Calculated properties

Compound; Symmetry; Case; Theory; Result
Nb4AlC2As; P-6m2; -; SevenNet-0 (machine-learned potential); formation energy -0.59 eV per atom
Hf₂ZrS₄Se₂; -; 2D sheet; r2SCAN+rVV10; electron affinity 5.10 eV